Simulation summary

Calculations on Mg on Si's site next to P on Si's site in 4H-SiC (space group P63mc) (4H polytype, charge 0, spin 1/2, on the quasi-cubic site of Si and the quasi-cubic site of Si, about C1 symmetry, nucleus: C with 4 Si at 1.88 to 1.90 Å, 2.87 Å from the atom with the most spin) with r²SCAN on HSE06 geometries (remark: in a test radical the isotropic part was over 25% off the all-electron value) yield an isotropic ¹³C hyperfine coupling a of 18.2 MHz and an axial ¹³C hyperfine coupling b (A∥ = a + 2b) of 6.53 MHz.